Computed values

| Crystal | Symmetry | System | Method | Remark | Result |
|---|---|---|---|---|---|
| (10-10)-oriented LaCl<sub>3</sub> surface | - | reaction La(CH3)2* + Cl* + CH4(g) → La(CH3)3* + HCl(g) at a top La atom (originally bonded to 8 Cl), 1.96 nm² cell | HSE06-D3(BJ)//r2SCAN+rVV10 | not checked against measurements | ΔE of ligand uptake 3.43 eV |
| polar orthorhombic HfO<sub>2</sub> | Pca2<sub>1</sub> | S<sub>i</sub> migration, path: the lowest for long-range travel along one line, charge -2 | DFT (r2SCAN) | a rival form or path lies close; not checked against measurements | ΔV<sub>m</sub> (> 0 if the migration barrier rises under compression) -0.7 Å3; ∂E<sub>m</sub>/∂ε<sub>biax</sub> in the (001) plane, tensile strain positive 53 meV/%; strain derivative of the migration barrier for uniaxial stress along [100] (tensile strain positive) -10 meV/% |
| aqueous equilibrium HF ⇌ F⁻ + H⁺ | - | - | ωB97M-V/SMD//B3LYP-D4 with no outer waters and a literature proton hydration energy | this method missed its lab check; the method's mean absolute error on like measurements is 3.0 log units | pKa value at 25 °C 11.4; standard Gibbs free energy of reaction at 25 °C 64.8 kJ/mol |
| β-Si3N4(0001) with 6.0 NH2 and 6.0 NH per nm² | - | band of the symmetric N-H stretch of weakly hydrogen-bonded NH2 bonded to Si (one mode per cell) at the reacting site after the step N-H* + HfCp(NMe2)3 → N-Hf(C5H5)(NMe2)2* + HNMe2, 1.5 nm² cell | rev-vdW-DF2 | such values missed their lab check in r2SCAN+rVV10; the product may have lower forms | harmonic frequency 3385 cm^-1 |
| amorphous phase of In-Ga-Zn-O with 3:2:1 cation stoichiometry | - | Ga atom (bonded to 4 O; 3.26 Å from the defect) at an O vacancy holding two H (charge 0; as two H on metals; the missing O was bonded to 2 In and 1 Zn; nearest metals In at 2.0 Å, Zn at 2.3 Å, In at 2.4 Å, Ga at 2.8 Å and Ga at 3.4 Å) | LAK on r2SCAN geometries | such values missed their lab check; a learned potential made the glass | ⁷¹Ga quadrupole coupling C_Q (eQV_zz/h) -13.6 MHz |
| the reaction SiH4* → SiH3* + H* on Mo(110) precovered with 6.2 Br per nm² | - | 1.12 nm² cell | r2SCAN+rVV10//rev-vdW-DF2 | the same calculation in rev-vdW-DF2 missed its lab check on clean surfaces' barriers; an adsorbed state may be short-lived; it may split as it lands | E<sub>TS</sub> − E<sub>IS</sub>, with the adsorbed reactant as initial state 0.08 eV |
| 4H-SiC (P63mc) doped with phosphorus to 1.0×10²¹ cm⁻³ (2.08% of the silicon sites) | - | periodic array of neutral dopants, site beside 4 C (quasi-cubic), at the undoped r2SCAN lattice, site symmetry 3m, no spin-orbit coupling | TASK on r2SCAN geometries | not checked against measurements | calculated band gap E<sub>g</sub> of the undoped host 2.954 eV |
| amorphous phase of In-Ga-Zn-O with 3:1:2 cation stoichiometry | - | Ga atom (bonded to 5 O; 3.90 Å from the defect) at an O vacancy holding one H (charge -1; as H on metal; the missing O was bonded to 3 In and 1 Zn; nearest metals In at 1.7 Å, In at 2.1 Å, In at 2.5 Å, In at 2.7 Å and Zn at 3.7 Å) | HSE06 on r2SCAN geometries | such values missed their lab check; a learned potential made the glass; it may ionize in a larger cell; metals trap two of the electrons, and in HSE06 such forms are almost never as stable as charge +1 | ⁷¹Ga quadrupole coupling C_Q (eQV_zz/h) -20.9 MHz |
| the aqueous oxidation of the Si-Si bond of SiH3-SiH3 (a cluster model of silicon) by H2O2 with HCl | - | 3 further explicit waters, etchant at 1 mol/L, its parts already together, an alternative to the lowest path found, multistep oxidation | LC-ωPBE-D3(BJ)/SMD//B3LYP-D4 | this method missed its lab check | Δ‡G at 25 °C (greatest increase from the reactants or any preceding local minimum) 149.9 kJ/mol |
| homogeneous gas-phase silylation step Co(CH<sub>2</sub>CHCH<sub>2</sub>)(CO)<sub>3</sub> + Si<sub>2</sub>H<sub>6</sub> → Co(SiH<sub>3</sub>)(CO)<sub>3</sub> + SiH<sub>3</sub>CH<sub>2</sub>CHCH<sub>2</sub> | - | - | transition-state theory with Eckart tunneling on ωB97M-V//ωB97X-D3(BJ) | not checked against measurements; part of the path wasn't followed, so the barrier may be higher | log10(k<sub>∞</sub>/k<sub>coll</sub>) at 100 °C -16.5; log10(k<sub>∞</sub>/k<sub>coll</sub>) at 200 °C -14.2; log10(k<sub>∞</sub>/k<sub>coll</sub>) at 300 °C -12.7; log10(k<sub>∞</sub>/k<sub>coll</sub>) at 400 °C -11.6 |
| 4H-CSi | - | complex of interstitial hydrogen and carbon on the silicon site, 4H polytype, charge -1, on the Si site with 4 C at 1.88 to 1.89 Å, atom: C with 3 Si at 1.78 Å, 1.6 Å from the defect | HSE06 ΔSCF on r2SCAN geometries | such values missed their lab check | C 1s binding energy shift with respect to the corresponding site in the pristine bulk -2.28 eV; C 1s binding energy minus its site-averaged value in the defect-free lattice -2.30 eV |
| gaseous RhF2⁻ | - | triplet, anion of: rhodium difluoride | ωB97M-V//ωB97X-D3(BJ) | the singlet is spin-contaminated, so the true gap is probably about twice this | E<sub>el</sub>(S = 0) − E<sub>el</sub>(S = 1) 0.43 eV |
| tetragonal P4mm BaTiO<sub>3</sub>(001) ferroelectric capacitor with Rh(001) electrodes under short-circuit boundary conditions | - | 17 cation planes thick, ending in BaO, fcc Rh strained to fit the film, abrupt single-domain model | LDA on r2SCAN+rVV10 geometries | the same calculation in r2SCAN+rVV10 missed its lab check; a band edge may be pinned at the Fermi level; includes any change in the interface's bonding | n-type Schottky barrier for P away from the electrode relative to P toward it -0.31 eV |
| Ir(111) with one fcc-bound O atom per four top-layer Ir atoms (2×2 periodicity) | - | Cl atom (bonded to Ir of the surface) of reacted HCl (split into Cl (on Ir) and H (on Ir)), coverage 0.98 per nm² | RPBE ΔSCF on r2SCAN+rVV10 geometries | other products may be lower | Fermi-referenced Cl 2p3/2 XPS binding energy calibrated to a single measured peak 196.98 eV |
| amorphous phase of In-Ga-Zn-O with 3:1:1 cation stoichiometry | - | In atom (bonded to 6 O at 2.13 to 2.61 Å), defect-free, quenched sample 4 | HSE06 on r2SCAN geometries | such values missed their lab check, which had only other elements; a learned potential made the glass | quadrupole coupling constant C_Q of ¹¹⁵In 242 MHz |
| reaction Ru(CH3C(CH)CHC(CH2)CH3)(dmpd)* → Ru(dmpd)* + CH3C(CH)CHC(CH2)CH3* on Ru(10-15) | - | dmpd: 2,4-dimethylpentadienyl | r2SCAN+rVV10//rev-vdW-DF2 | the same calculation in rev-vdW-DF2 missed its lab check; the barrier may be far too high, as the path may not begin at the reactant's lowest pose | E<sub>TS</sub> − E<sub>IS</sub>, with the adsorbed reactant as initial state 1.23 eV |